crystal & space group & system & method & result \\
\hline
MgSc2Pd3 intermetallic & P4/mmm, tetragonal & - & r²SCAN+rVV10 & density of states within about 0.4 eV of the Fermi energy 0.524 states/eV per atom \\
TaW3Mo4 & Immm & (010) surface, 6.7 Å film & hybrid DFT (HSE06) & calculated E_gap 0.00 eV \\
Mg2SbPO6 & Cmcm & - & DFT (PBEsol) & hole effective mass mh* harmonically averaged over directions 2.371 mₑ \\
C40 titanium disilicide & P6222, hexagonal & Ta at the Ti position, x_Ta = 11.1% & LAK & density of states within about 0.4 eV of the Fermi energy 0.339 states/eV per atom \\
YRh4Ga2Al & R-3m & - & DFT (PBEsol) & density of states within about 0.2 eV of the Fermi energy 0.242 states/eV per atom; Voigt–Reuss–Hill shear modulus 63.42 GPa; isotropic Young's modulus in the Voigt–Reuss–Hill (VRH) scheme 169.0 GPa; single-crystal elastic constant C11 280.9 GPa; single-crystal elastic constant C12 139.8 GPa; single-crystal elastic constant C13 129.1 GPa \\
calcium squarate & I41/amd, tetragonal & neutral O-site vacancy, pure-element reservoirs, 36-atom supercell & r²SCAN+D3(BJ) & formation energy 4.53 eV \\
Ca5Pb3 intermetallic & P63/mcm, hexagonal & - & DFT (r2SCAN) & ΔHf -0.68 eV per atom \\
rutile tungsten(IV) oxide & P42/mnm, tetragonal & (101) face, 9.4 Å thick film & DFT (r2SCAN) & density of states within about 0.2 eV of the Fermi energy 0.153 states/eV per atom \\